With r2SCAN+rVV10, we obtain for TlZnSbCl₆ (space group P312) a mean Bader effective charge QB of Tl of 0.79 e, a mean Bader effective charge QB of Zn of 1.24 e, a mean Bader effective charge QB of Sb of 1.70 e and a mean Bader effective charge QB of Cl of -0.62 e. With r2SCAN meta-GGA, we obtain for Sr₂CuAl₂ (space group Immm) a mean Bader effective charge QB of Sr of 1.24 e, a mean Bader effective charge QB of Cu of -1.49 e and a mean Bader effective charge QB of Al of -0.50 e. Calculations on Sr₂Au₄Zn₃Ge (space group P4̄m2) with r2SCAN meta-GGA yield a mean Bader effective charge QB of Sr of 1.46 e, a mean Bader effective charge QB of Au of -0.97 e, a mean Bader effective charge QB of Zn of 0.31 e and a mean Bader effective charge QB of Ge of 0.03 e. With r2SCAN meta-GGA, we obtain for Mg₂ZnAl₉ (space group P4/mmm) a mean Bader effective charge QB of Mg of 1.55 e, a mean Bader effective charge QB of Zn of -0.50 e and a mean Bader effective charge QB of Al of -0.29 e. Calculations on Na(NH3)I (space group P21/m) with r2SCAN+rVV10 yield a mean Bader effective charge QB of Na of 0.86 e, a mean Bader effective charge QB of N of -1.19 e, a mean Bader effective charge QB of H of 0.38 e and a mean Bader effective charge QB of I of -0.82 e. With r2SCAN+rVV10, we obtain for Pb₂MgBr₆ (space group C2/m) a mean Bader effective charge QB of Pb of 1.18 e, a mean Bader effective charge QB of Mg of 1.72 e and a mean Bader effective charge QB of Br of -0.68 e. Calculations on La₂PdAu₃Ge₄ (space group P4mm) with r2SCAN meta-GGA yield a mean Bader effective charge QB of La of 1.64 e, a mean Bader effective charge QB of Pd of -0.83 e, a mean Bader effective charge QB of Au of -0.84 e and a mean Bader effective charge QB of Ge of 0.02 e. With r2SCAN meta-GGA, we obtain for Pt₉In₂Sb (space group P4/mmm) a mean Bader effective charge QB of Pt of -0.37 e, a mean Bader effective charge QB of In of 1.14 e and a mean Bader effective charge QB of Sb of 1.10 e.